Computed values

orthorhombic ThCl$_{2}$F$_{2}$ (Pnma, #62) by r²SCAN+rVV10 → shear modulus 24 GPa, modulus of elasticity 62 GPa